Computed values

- KRb₅Cu₂Br₄ (space group C2/m): r²SCAN+SOC enthalpy of formation -1.16 eV per atom
- Li₂SnTe₃ (space group Imm2): vdW-DF-C09 enthalpy of formation -0.53 eV per atom
- HfWSe₄ (space group P3̄m1): optB88-vdW enthalpy of formation -0.78 eV per atom
- ZrIrSn (space group P6̄2m): DFT (r2SCAN) enthalpy of formation -0.82 eV per atom
- Y₂Pt₃PdSn₂ (space group P3m1): N12 enthalpy of formation -0.99 eV per atom
- TlF (space group P63/mmc): PET-MAD-S 1.6 (machine-learned potential) (remark: doubtful: it includes the strain energy of another functional's geometry) enthalpy of formation -1.82 eV per atom; vs measured: TlF (Pbcm): formation enthalpy = -324.7 kJ/mol (298 K)
- MnPd4Cu (space group P-1): hybrid DFT (HSE06) (remark: doubtful: it includes the strain energy of another functional's geometry) enthalpy of formation -0.36 eV per atom
- Au4Ag2Bi3 (space group C2/m): rVV10 (remark: doubtful: it includes the strain energy of another functional's geometry) enthalpy of formation 0.11 eV per atom
- Mn2IrCo2AuAl2 (space group Imma): DFT (r2SCAN) (remark: doubtful: it includes the strain energy of another functional's geometry) enthalpy of formation -0.47 eV per atom
- SrOsF6 (space group R-3m): DFT (LDA) (remark: doubtful: it includes the strain energy of another functional's geometry) enthalpy of formation -2.67 eV per atom
- TiAu₃ (space group Pmmn): PET-OMat-S (machine-learned potential) enthalpy of formation -0.36 eV per atom
- C₅H₃Br₂N (space group Fmm2): BEEF-vdW enthalpy of formation -0.04 eV per atom
- TiAu₂ (space group P6/mmm): optB86b-vdW enthalpy of formation -0.34 eV per atom
- RbLaV₂O₆ (space group Fm3̄m): DFT (r2SCAN) enthalpy of formation -2.85 eV per atom
- PdNi2In (space group P4/mmm): PET-OMat-S (machine-learned potential) enthalpy of formation -0.16 eV per atom
- InGa₅B₂P₈ (space group R3m): PET-OMat-S (machine-learned potential) enthalpy of formation -0.18 eV per atom